Calculated properties

According to rev-vdW-DF2, the reaction Si2H6* → SiH3SiH2* + H* on Mo(110) precovered with 10.7 F per nm² (1.12 nm² cell) (remark: this method missed its lab check on clean surfaces' barriers; the layer rearranges into a higher form than its reference, and a lower one may exist; the layer has a lower arrangement that the search missed) has a reverse activation energy relative to the separately adsorbed products of 2.09 eV.